First-principles data

Within LAK on r2SCAN geometries, an O atom (bonded to 3 In and 1 Zn; 3.00 Å from the defect) at interstitial H (charge -1; as H on metal; nearest metals Zn at 1.7 Å, Zn at 1.7 Å, Zn at 2.1 Å, Zn at 2.6 Å and In at 3.1 Å) in non-crystalline In-Zn oxide of metal composition In:Zn = 1:5 (remark: such values missed their lab check; a learned potential made the glass; usually not the lowest form at this charge; the sign means little, as η is near 1) is found to have a ¹⁷O quadrupole coupling C_Q (eQV_zz/h) of 1.67 MHz. Mn on Si's site in 4H-SiC (P63mc) (4H polytype, quasi-cubic (k) Si site, charge -1, 4 unpaired electrons) was studied in r2SCAN (remark: rough, as its electronic state depends on the k-points; sensitive to a small gap between the defect's levels), where its Mn self-force constant along the softest principal axis equals 12.5 eV/Å², its Mn self-force constant in the principal direction of intermediate stiffness equals 18.4 eV/Å² and its maximum principal value of the onsite force-constant tensor Φ<sub>ii</sub> of the manganese atom equals 19.0 eV/Å². an intermediate of the gas-phase reaction RuCp2 + Si(OCH3)(OSiH3)3 → Ru(CH3O)Cp + Si(OSiH3)3(cyclo[CHCHCHCHCH]) (singlet, with both the old and the new bonds; second reactant: a molecular model of a methoxy group; surface modeled: silica) was studied in PBE0-D3(BJ)//ωB97X-D3(BJ) (remark: not checked against measurements), where its H(298 K) − ΣH(free reactants, 298 K) equals 204.5 kJ mol⁻¹. a free-standing (111) film of 6 cation layers cut from cubic (fluorite, Fm-3m) CeO2 (1×2 cell, bare, doped with 1 Hf for Ce per 102 Å² cell, dopants in the outermost cation layer) was studied in one-shot HSE06 on r2SCAN+rVV10 orbitals and geometries (remark: not checked against measurements), where its solution energy (taking up monoclinic HfO2 and giving off fluorite CeO2) equals 1.015 eV per Hf.